First-principles data

optB88-vdW//rev-vdW-DF2 run on Cl/NiAl(110) (Al/Ni termination, H precoverage 12.8 nm⁻²), surface cell area 0.94 nm² (remark: the same calculation in rev-vdW-DF2 missed its lab check on clean surfaces) finished: adsorption energy (negative if bound) = -3.39 eV, change in adsorption energy from the clean surface (positive if weaker) = -0.10 eV
rev-vdW-DF2 run on N abstraction from N₂O* to give NO* and N* on Mo(110) bearing 1.7 PhEt per nm², 1.75 nm² cell, PhEt: ethylbenzene (remark: this method missed its lab check on clean surfaces' barriers; it may split as it lands; the search may have missed a lower arrangement of the layer) finished: activation barrier from the adsorbed reactant = 0.51 eV
HSE06-D3(BJ)//r2SCAN+rVV10 run on amorphous SiO₂ surface bearing 1.4 free OH groups per square nanometer, etch step (*O)2SiF2 + HF(g) + NH3(g) → (*O)SiF3 + *OH + NH3(g) (HF breaking the Si-O back bond, with NH3 as the proton's relay; once the site has reacted with 1 HF), 1.45 nm² slab cell, reaction at the Si with starting bonds of 1.58 and 1.58 Å to F and 1.59 and 1.60 Å to O, of which the 1.60 Å one is cleaved (remark: one patch of a glass that a learned potential made; one site of one small amorphous model; the surface is metastable, as it has a lower form) finished: calculated gap of the thin slab with its surface states (before the step) = 7.01 eV, highest occupied level of the slab (before the step, relative to vacuum) = -9.08 eV, lowest unoccupied level of the slab (before the step, relative to vacuum) = -2.07 eV, calculated gap of the thin slab with its surface states (after the step, with any gaseous product gone) = 7.09 eV, highest occupied level of the slab (after the step, with any gaseous product gone, relative to vacuum) = -9.08 eV, lowest unoccupied level of the slab (after the step, with any gaseous product gone, relative to vacuum) = -1.99 eV
PBEsol on HSE06 geometries run on zinc-blende GaAs [#216], S-vacancy pair (SAs–VGa), charge -1, spin 1/2, about Cs symmetry, nucleus: As with 4 Ga at 2.45 to 2.47 Å, 4.16 Å from the atom with the most spin, mean of 2 alike finished: net spin on the atom (in its Voronoi cell) = 0.025 electrons
PBEsol on r2SCAN geometries run on Hf [P63/mmc], K migration by the vacancy mechanism, on Hf's site, paired with a vacancy of Hf (remark: not checked against measurements) finished: migration barrier (in all three dimensions) = 1.21 eV, top of the highest hop in which the guest moves (above the lowest guest-vacancy pair) = 1.21 eV, solute-vacancy binding energy (positive if they attract) = 0.61 eV
LDA on r2SCAN+rVV10 geometries run on orthorhombic (Pca2_1) Hf₀.₅Zr₀.₅O₂(001) ferroelectric capacitor with O-terminated RuO₂(100) electrodes at zero bias, 8 cation planes thick, ordered alloy, rutile RuO2 strained to fit the film, abrupt single-domain model, polarization counted from cubic fluorite, with 1/2 O added and 1/2 H added for each outermost cation at its top interface, at the bottom electrode (remark: the same calculation in r2SCAN+rVV10 missed its lab check; sensitive to spin; includes any change in the interface's bonding) finished: change in the electron barrier on polarization switching (pointing away from the electrode minus toward it) = 1.40 eV
DD-r2SCAN run on antiferrodistortive SrTiO₃, Co atom occupying a Ti lattice site (CoTi), spin state with total moment 1 μB for defect charge 0 and 2 μB for defect charge -1, metastable form of the defect at charge -1 (remark: the spin is unsure; a lower electronic state was found; depends on the cell's size; may include a distortion of the host itself; such barriers missed their lab check, and real ones can be far lower) finished: Marcus capture barrier (electron capture at charge 0) = 0.35 eV, classical capture barrier from the configuration-coordinate curves (hole capture at charge -1) = 0.02 eV, Marcus capture barrier (hole capture at charge -1) = 0.01 eV
HSE06 on r2SCAN geometries run on amorphous Ga-Zn oxide (Ga:Zn = 1:2), O atom (of those within 4 Å) whose 1s level changes most at interstitial H (charge -1) (remark: such values missed their lab check; a learned potential made the glass; some sites include a lasting rearrangement of the glass; most sites probably have a lower form) finished: size of the quadrupole coupling C_Q of ¹⁷O (mean over 29 sites) = 4.17 MHz, size of the quadrupole coupling C_Q of ¹⁷O (lowest of 29 sites) = 1.43 MHz, size of the quadrupole coupling C_Q of ¹⁷O (highest of 29 sites) = 6.52 MHz, scatter (1σ) of the size of the quadrupole coupling C_Q of ¹⁷O (over 29 sites) = 1.57 MHz, size of the quadrupole coupling C_Q of ¹⁷O (mean over the 6 sites where it's bonded to 2 Ga and 1 Zn) = 5.45 MHz, size of the quadrupole coupling C_Q of ¹⁷O (mean over the 8 sites where it's bonded to 1 Ga and 2 Zn) = 5.41 MHz
HSE06 run on Al7BN8 [Cm], Si on N's site, an ordered alloy, on the 2a site with 1 B + 3 Al neighbours at a mean 1.83 Å (remark: an unsure finite-size correction; a charge may not be stable; the host's gap may be too narrow; not checked against measurements) finished: transition level above valence band (+5/+4) = 1.99 eV, transition level below conduction band (+5/+4) = 3.06 eV
r2SCAN run on polar orthorhombic (Pca21) Hf0.25Zr0.75O2 with Si on 6.25% of the cation sites, stress-free, one quasi-random Zr23Hf7Si2O64 cell (remark: not checked against measurements; a more distorted form of the stress-free polar phase is lower) finished: mean optical permittivity = 4.85
DD-r2SCAN run on α-Al₂O₃, Ir in an interstitial position (Irᵢ), lowest-energy structure taken separately for each charge (remark: not checked against measurements) finished: transition level above valence band (+2/+1) = 5.81 eV, pressure coefficient of the transition level's height above the valence band (+2/+1) = 7 meV/GPa, pressure coefficient of the transition level's depth below the conduction band (+2/+1) = 43 meV/GPa
r2SCAN run on HfZrO4 [Pc], La on Zr's site next to N on O's site, polar orthorhombic phase, Hf and Zr in alternate (001) planes, charge 0, at a 3-fold site of O, C1 symmetry, atom: the defect's N, with 1 O, 2 Zr, 1 Hf and 1 La as neighbours finished: on-site force constant (stiffest axis, with all other atoms held) = 23.1 eV/Å², on-site force constant (middle axis, with all other atoms held) = 19.9 eV/Å², on-site force constant (softest axis, with all other atoms held) = 6.30 eV/Å²
r2SCAN run on alpha-Ga₂O₃ [#167], vanadium atom occupying a Ga lattice site finished: distance from the V atom to its nearest neighbour, O (charge +2) = 1.77 Å, displacement of the V atom from the lattice site (charge +2) = 0.01 Å, distance from the V atom to its nearest neighbour, O (charge +1) = 1.80 Å, displacement of the V atom from the lattice site (charge +1) = 0.06 Å, distance from the V atom to its nearest neighbour, O (charge 0) = 1.97 Å, displacement of the V atom from the lattice site (charge 0) = 0.04 Å
transition-state theory on r2SCAN+rVV10 run on clean InAs(110) surface, etch step CH2F2(g) → CH2F (on 1 As) + F (on 1 In) (CH2F2 breaking its C-F bond), 1.57 nm² surface cell (remark: not checked against measurements) finished: log10 of the rate of crossing the barrier in s⁻¹ (from the gas at 1 Torr, per free site, 25 °C) = -7.3, log10 of the rate of crossing the barrier in s⁻¹ (from the gas at 1 Torr, per free site, 250 °C) = -3.4, log10 of the rate of crossing the barrier in s⁻¹ (from the gas at 1 Torr, per free site, 600 °C) = -1.1, log10 of the rate constant of crossing the barrier in s⁻¹ (from the adsorbed state, 25 °C) = -2.6, log10 of the rate constant of crossing the barrier in s⁻¹ (from the adsorbed state, 250 °C) = 3.6, log10 of the rate constant of crossing the barrier in s⁻¹ (from the adsorbed state, 600 °C) = 7.0
r2SCAN with HSE06 band edges run on YAG (Y3Al5O12) [Ia-3d], Cr on Al's site, on the 16a site with 6 O neighbours at a mean 1.92 Å (remark: less sure for a partly filled d or f shell; a charge may not be stable; an unsure finite-size correction; the carriers may be the host's own; the host's gap may be too narrow; this method missed its lab check) finished: transition level above valence band (+3/+2) = 0.05 eV, transition level below conduction band (+3/+2) = 6.20 eV
DD-r2SCAN run on 4H-SiC [#186], As-Cl pair (AsSi–ClC), h site of Si, k site of C, net magnetization 0 μB in the +2 charge state and 1 μB in the +1 charge state, +1 charge state in a metastable structure finished: transition level above valence band (+2/+1) = 2.49 eV, transition level below conduction band (+2/+1) = 1.01 eV